DFT results

| Formula | Space group | Method | Transverse speed of sound in a polycrystal [km/s] | Elastic Debye temperature [K] |
|---|---|---|---|---|
| Co4Al3Ga | Im-3m | PET-OMat-S (machine-learned potential) | 3.631 | 530.9 |